Calculations on RaTe$_{2}$O$_{6}$ in Cmcm with r2SCAN yield a hole effective mass along [100] of 0.99 m₀ and an effective mass of holes in the c direction of 4.9 m₀. With r2SCAN+rVV10, we obtain for C8H12CuN6O8 in P21/c a hole effective mass along a direction 2° from [101] of 12 m₀ and a m*$_{h}$,b of 41 m₀. With r2SCAN+rVV10, we obtain for KErS$_{2}$ in R$\bar{3}$m a hole effective mass in the ab plane of 0.60 m₀ and an effective mass of holes in the c direction of 3.8 m₀. Calculations on Ac$_{4}$O$_{4}$Se$_{3}$ in Amm2 with r2SCAN yield a hole effective mass along [100] of 0.19 m₀, a m*$_{h}$,b of 11 m₀ and an effective mass of holes in the c direction of 24 m₀. Calculations on calcium metagermanate in P$\bar{1}$ with r2SCAN yield a hole effective mass along a direction 7° from [110] of 5.8 m₀, a hole effective mass along a direction 7° from [1$\bar{1}$0] of 7.6 m₀ and a hole effective mass m$_{h}$* normal to the (001) plane of 30 m₀. With r2SCAN+U, we obtain for MnMoF$_{6}$ in R$\bar{3}$ a hole effective mass in the ab plane of 4.9 m₀ and an effective mass of holes in the c direction of 4.9 m₀. With r2SCAN, we obtain for Au$_{7}$P$_{10}$I in P$\bar{6}$2m a hole effective mass in the ab plane of 0.48 m₀ and an effective mass of holes in the c direction of 1.6 m₀. Calculations on C20H18 in C2 with r2SCAN+rVV10 yield a m*$_{h}$,b of 1.6 m₀ and a hole effective mass along [101] of 6.3 m₀. With r2SCAN, we obtain for rubidium pentahydrogen bis(phosphate) in C2/c a m$_{h}$ at 17° to the (100) plane normal of 18 m₀ and a m$_{h}$* (17° from c) of 22 m₀. Calculations on AcFeN$_{3}$ in C2/m with r2SCAN yield a m$_{h}$* (2° from c) of 0.63 m₀, a m*$_{h}$,b of 8.6 m₀ and a m$_{h}$ at 2° to the (100) plane normal of 8.9 m₀. Calculations on Cu(NO$_{3}$)$_{2}$·6H$_{2}$O in P$\bar{1}$ with r2SCAN+rVV10 yield a hole effective mass along [100] of 20 m₀. Calculations on CaIn$_{2}$HfO$_{6}$ in R3 with r2SCAN yield a hole effective mass in the ab plane of 5.3 m₀ and an effective mass of holes in the c direction of 5.9 m₀. Calculations on PbSc$_{2}$Se$_{4}$ in Pnma with r2SCAN+rVV10 yield an effective mass of holes in the c direction of 0.60 m₀, a m*$_{h}$,b of 1.2 m₀ and a hole effective mass along [100] of 1.8 m₀. With r2SCAN+rVV10, we obtain for Li$_{3}$Ho$_{2}$YTe$_{6}$ in C2/m a hole effective mass m$_{h}$* normal to the (001) plane of 0.36 m₀, a m*$_{h}$,b of 0.87 m₀ and a hole effective mass along [100] of 0.89 m₀. With r2SCAN+U, we obtain for Ba2Ce2O5 in C2/m a m*$_{h}$,b of 20 m₀. Calculations on Cs$_{5}$BiO$_{4}$F$_{2}$ in Amm2 with r2SCAN+rVV10 yield a hole effective mass along [100] of 1.4 m₀ and a m*$_{h}$,b of 43 m₀.